pseudomorphic V/Ru(0001), 3 ML by r2SCAN+rVV10 => work function 4.56 eV, shortest interfacial bond length to substrate Ru 2.50 Å, first-layer Bader charge per atom 0.36 e, abs(m_s) per atom in the topmost layer, Hirshfeld partitioning 1.18 Bohr magnetons, d-band centre of the outermost atomic layer, referenced to the Fermi energy 0.69 eV
pseudomorphic Ir/Al(110), 1 ML thick by r2SCAN+rVV10 (remark: the first layer mixes with or tears the substrate; includes a change of the substrate itself) => work function 4.50 eV, shortest interfacial bond length to substrate Al 2.46 Å, abs(m_s) per atom in the topmost layer, Hirshfeld partitioning 0.00 Bohr magnetons, d-band centre of the outermost atomic layer, referenced to the Fermi energy -2.23 eV
W in Im-3m, free-standing 0.73 nm thick (111) film, 8 atomic layers by PBEsol on rescaled r2SCAN geometries (remark: this method missed its lab check on elements' work functions) => work function 4.36 eV
MoP in P-6m2, freestanding (10-10) thin film (t = 0.84 nm), thickness: 6 atomic layers, termination: asymmetric (P on top), adsorbate: N (ordered, top side only), coverage: 9.7 atoms/nm² by RPBE on rescaled r2SCAN geometries (remark: this method missed its lab check on elements' work functions) => electron work function W, mean of the top and bottom sides 4.49 eV
Si-terminated MnP-type RhSi(011) with an adlayer of CH3 (axes b < a < c), simulation cell of 1.58 nm² in the surface plane by rev-vdW-DF2 (remark: the surface itself rearranges; at best metastable in rev-vdW-DF2; a forced packing, past saturation) => electron work function at a surface coverage of 12.6 nm⁻² 4.08 eV, mean Bader charge per adsorbate at 12.6 per nm² -0.44 e
Au single atom on freestanding graphene with a one-hexagon pore whose 6 edge atoms are singly passivated by F, adsorption site, 72-atom periodic sheet by r2SCAN+rVV10 => work function of the atom-bearing side 4.49 eV
adlayer of dmap on Ni/Si-terminated NiSi(111), 1.54 nm² cell, dmap: 1-dimethylamino-2-propoxide by rev-vdW-DF2 (remark: lies above a mixture of thinner and denser layers in rev-vdW-DF2) => electron work function at a surface coverage of 3.2 nm⁻² 2.99 eV, mean Bader charge per adsorbate at 3.2 per nm² -0.83 e
an adlayer of CHC on Sc/Si-terminated ScSi(010) (axes c < a < b), 1.16 nm² cell by rev-vdW-DF2 => electron work function at a surface coverage of 6.9 nm⁻² 3.93 eV, mean Bader charge per adsorbate at 6.9 per nm² -0.92 e